ZB GaAs, B-vacancy pair (B_Ga–Va_Ga), charge 0, spin 3/2, about Cs symmetry, nucleus: B with 4 As at 2.13 to 2.16 Å, part of the defect, 2.13 Å from the atom with the most spin by hybrid DFT (HSE06) (remark: the ground state is unsure; in a test radical the isotropic part was over 25% off the all-electron value) -> smallest-magnitude ¹¹B A-tensor principal component -1.11 MHz, ¹¹B principal hyperfine component A_2 (intermediate in magnitude) -2.74 MHz, principal ¹¹B hyperfine coupling constant with the largest absolute value -2.82 MHz, core-polarization contribution to the ¹¹B isotropic hyperfine coupling constant -0.03 MHz
h-BN [P63/mmc], Mg dopant on a B site, at the measured lattice, charge 0, spin 1/2, about C1 symmetry, nucleus: B with 3 N at 1.39 to 1.47 Å, 3.02 Å from the atom with the most spin by hybrid DFT (HSE06) (remark: in a test radical the isotropic part was over 25% off the all-electron value) -> smallest-magnitude ¹¹B A-tensor principal component -3.83 MHz, ¹¹B principal hyperfine component A_2 (intermediate in magnitude) -6.37 MHz, principal ¹¹B hyperfine coupling constant with the largest absolute value -8.09 MHz, core-polarization contribution to the ¹¹B isotropic hyperfine coupling constant 0.46 MHz